{"compound": "K₃Se₈Tb₃Th", "space_group": "R-3m", "method": "r2SCAN+rVV10", "shortest Tb–Se distance [Å]": 2.88, "shortest Th–Se distance [Å]": 2.91, "shortest K–Se distance [Å]": 3.29}
{"compound": "CuIrLa₂Pd", "space_group": "P4/nmm", "method": "DFT-r2SCAN", "L*": 77, "a* (CIELAB colour)": 1, "b* coordinate in CIELAB colour space": -1, "CIELAB chroma": 2}